First-principles data

[r2SCAN] W2ZnCuO8 (P1): band gap pressure coefficient = -69.9 meV/GPa, computed derivative of the band gap with respect to ln V = 7.12 eV, computed volume deformation potential of the minimum direct band gap = 6.35 eV, logarithmic volume derivative of the magnetic moment = 0.15, bulk modulus of elasticity = 102 GPa